DFT results

Q: What does r2SCAN+rVV10 give for the reaction Ru(tmm)(CO)3 → Ru(tmm)(CO)2* + CO* (Ru(tmm)(CO)3 = tricarbonyl(trimethylenemethane)ruthenium) at a full inhibitor layer of aniline (bound by aniline → C6H6N* + ½ H2; 4.0 per nm²), less one molecule per cell, on Ru(0001), with a quarter layer of O in hcp hollows (2×2) (1.76 nm² cell) (remark: not checked against measurements; a higher saddle may lie on the way; from a constrained structure, not a true saddle; the top may be a constrained point on the way into the layer)?
A: The ETS − E(separated reactants) is -0.75 eV and the change in transition-state energy due to the inhibitor (inhibited − uninhibited, most favorable site on each) is 2.07 eV.

Q: What does r2SCAN+rVV10 give for the reaction O-[C3H9Si]* + Cu(hfac)2 → O-Cu(hfac)* + [C3H9Si]hfac (Cu(hfac)2 = bis(hexafluoroacetylacetonato)copper) at a full inhibitor layer of (dimethylamino)trimethylsilane (bound by SiMe3(NMe2) + H* → SiC3H9* + C2H7N; 2.8 per nm²), less one molecule per cell, on amorphous SiO2 with 4.1 OH/nm² (surface cell area 1.45 nm²) (remark: not checked against measurements; from a constrained structure, not a true saddle; one patch of a glass that a learned potential made; the slab has a lower form)?
A: The ETS − E(separated reactants) is 1.09 eV and the energy barrier with respect to the adsorbed state is 2.10 eV.

Q: What does rev-vdW-DF2//r2SCAN+rVV10 give for the reaction O-[C2H6ClSi]* + Hf(NMe2)4 → O-Hf(NMe2)3* + [C2H6ClSi]NMe2 (Hf(NMe2)4 = tetrakis(dimethylamido)hafnium) at a full inhibitor layer of dichlorodimethylsilane (bound by SiMe2Cl2 + H* → SiC2H6Cl* + HCl; 3.3 per nm²) on amorphous HfO2 with 6.7 OH/nm² (surface cell area 1.19 nm²) (remark: not checked against measurements; a higher saddle may lie on the way; an unconfirmed saddle; one patch of a glass that a learned potential made)?
A: The ETS − E(separated reactants) is 0.94 eV and the energy barrier with respect to the adsorbed state is 1.50 eV.

Task: estimate the rev-vdW-DF2//r2SCAN+rVV10 result for the reaction [C3H3N2]* + Ru(tmm)(CO)3 → [C3H3N2]Ru(tmm)(CO)2* + CO (Ru(tmm)(CO)3 = tricarbonyl(trimethylenemethane)ruthenium) at a full inhibitor layer of imidazole (bound by imidazole → C3H3N2* + ½ H2; 3.9 per nm²) on clean TiN(100) surface (surface cell area 1.78 nm²) (remark: not checked against measurements; a higher saddle may lie on the way; from a constrained structure, not a true saddle; its electronic state is in doubt; other bonds change too; the top may be a constrained point on the way into the layer).
Answer: ETS − E(separated reactants) 0.94 eV

Q: What does rev-vdW-DF2//r2SCAN+rVV10 give for the reaction Ru(chd)(CO)3 → Ru(chd)(CO)2* + CO* (Ru(chd)(CO)3 = tricarbonyl(1,3-cyclohexadiene)ruthenium) on clean (111) surface of platinum (surface cell area 1.07 nm²) (remark: r2SCAN+rVV10 missed its lab check on barriers; a higher saddle may lie on the way; an unconfirmed saddle; its electronic state is in doubt)?
A: The ETS − E(separated reactants) is -2.39 eV.

Q: What does optB88-vdW//r2SCAN+rVV10 give for the reaction Hf(NMe2)4 → HfC6H18N3* + C2H6N* (Hf(NMe2)4 = tetrakis(dimethylamido)hafnium) at a full inhibitor layer of butanethiol (bound by BuSH → C4H9S* + ½ H2; 5.0 per nm²) on Mo(110) surface covered by half a monolayer of oxygen on triply coordinated sites in a (2×1) pattern (surface cell area 1.82 nm²) (remark: not checked against measurements; from a constrained structure, not a true saddle; the inhibitors move aside, over an unknown barrier)?
A: The ETS − E(separated reactants) is 5.24 eV and the energy barrier with respect to the adsorbed state is 6.19 eV.

Task: estimate the r2SCAN+rVV10 result for the reaction Hf(MeCp)2Me2 → C14H19Hf* + H* (by C-H scission; Hf(MeCp)2Me2 = dimethylbis(methylcyclopentadienyl)hafnium) at a full inhibitor layer of butanethiol (bound by BuSH → C4H9S* + ½ H2; 6.1 per nm²), less one molecule per cell, on clean (111) surface of copper (surface cell area 1.48 nm²) (remark: not checked against measurements; an unconfirmed saddle).
Answer: ETS − E(separated reactants) 2.30 eV, energy barrier with respect to the adsorbed state 2.96 eV and change in transition-state energy due to the inhibitor (inhibited − uninhibited, most favorable site on each) 2.19 eV

Q: What does r2SCAN+rVV10 give for the reaction Ru(tmm)(CO)3 → Ru(tmm)(CO)2* + CO (Ru(tmm)(CO)3 = tricarbonyl(trimethylenemethane)ruthenium) at a full inhibitor layer of 1,2-ethanedithiol (bound by ethanedithiol + NH2* → C2H5S2* + NH3; 3.4 per nm²) on amorphous Si3N4 with 4.3 NH2 and 4.3 NH per nm² (1.16 nm² cell) (remark: not checked against measurements; its edge-sharing tetrahedra may be unusually reactive; one patch of a glass that a learned potential made; the reference layer relaxed to a lower form; the slab has a lower form)?
A: The ETS − E(separated reactants) is 1.89 eV, the change in transition-state energy due to the inhibitor (inhibited − uninhibited, most favorable site on each) is 0.97 eV, the energy change of reaction from isolated reactants to adsorbed products is 1.82 eV and the net reaction energy with reactants and products at infinite separation is 1.77 eV.

Task: estimate the optB88-vdW//r2SCAN+rVV10 result for the reaction [C4H9S]* + Ru(tmm)(CO)3 → [C4H9S]Ru(tmm)(CO)2* + CO (Ru(tmm)(CO)3 = tricarbonyl(trimethylenemethane)ruthenium) at a full inhibitor layer of butanethiol (bound by BuSH → C4H9S* + ½ H2; 6.1 per nm²), less one molecule per cell, on clean (110) surface of tungsten (surface cell area 1.48 nm²) (remark: not checked against measurements; from a constrained structure, not a true saddle; the reference layer relaxed to a lower form; the top may be a constrained point on the way into the layer).
Answer: ETS − E(separated reactants) 1.61 eV

Task: estimate the rev-vdW-DF2//r2SCAN+rVV10 result for the reaction HfCl4 → HfCl3* + Cl* at a full inhibitor layer of aniline (bound by aniline → aniline*; 1.3 per nm²), less one molecule per cell, on clean (111) surface of iridium (surface cell area 1.59 nm²) (remark: not checked against measurements).
Answer: ETS − E(separated reactants) -1.49 eV, energy barrier with respect to the adsorbed state 0.49 eV, change in transition-state energy due to the inhibitor (inhibited − uninhibited, most favorable site on each) -0.19 eV and energy change of reaction from isolated reactants to adsorbed products -1.70 eV

Task: estimate the r2SCAN+rVV10 result for the reaction SiH3Cl → SiH3* + Cl* (with one of the surface's OH pulled off it and onto the Si in the product's settled form, so that the unit has no bond to the surface) on amorphous Al2O3 with 7.2 OH/nm² (surface cell area 1.11 nm²) (remark: this method missed its lab check on barriers; a lower path may exist; one patch of a glass that a learned potential made; the slab has a lower form).
Answer: ETS − E(separated reactants) 0.17 eV

Q: What does HSE06-D3(BJ)//r2SCAN+rVV10 give for the reaction Ru(tmm)(CO)3 → Ru(tmm)(CO)2* + CO (Ru(tmm)(CO)3 = tricarbonyl(trimethylenemethane)ruthenium) at a full inhibitor layer of aniline (bound by aniline + OH* → C6H6N* + H2O; 3.3 per nm²) on La2O3(0001) (hexagonal, hydroxylated, 10.0 OH/nm²) (surface cell area 1.20 nm²) (remark: not checked against measurements; from a constrained structure, not a true saddle; the slab has a lower form; the surface has many forms, and lower ones may exist)?
A: The ETS − E(separated reactants) is 3.03 eV, the energy barrier with respect to the adsorbed state is 3.77 eV and the change in transition-state energy due to the inhibitor (inhibited − uninhibited, most favorable site on each) is 2.38 eV.

Task: estimate the r2SCAN+rVV10 result for the reaction MoO2(acac)2 → MoO2(acac)* + acac* (MoO2(acac)2 = bis(acetylacetonato)dioxomolybdenum) on hydroxylated m-ZrO2(-111), bridging OH coverage 4.5 nm⁻² (surface cell area 1.33 nm²) (remark: this method missed its lab check on barriers; a lower path may exist; the saddle may be that of another motion).
Answer: ETS − E(separated reactants) -1.16 eV